Calculations on CaCoPdSi2 (I-4m2) with r2SCAN yield a field gradient Vzz (Ca) of -0.86 ×10²¹ V/m², a field gradient's asymmetry (Ca) of 0.03, a quadrupole coupling size (Ca) of 0.846 MHz, a highest NQR line (Ca) of 0.181 MHz, a field gradient Vzz (Co) of -1.52 ×10²¹ V/m² and a field gradient's asymmetry (Co) of 0.01. Calculations on C16H15NO4S (No. 2) with r2SCAN+rVV10 shifted to the HSE06 gap yield a refractive index at long wavelengths of 1.79, an electronic permittivity of 3.21, a refractive index at 589 nm of 1.84, a birefringence at long wavelengths of 0.284, a birefringence at 589 nm of 0.322 and a Abbe number of 21.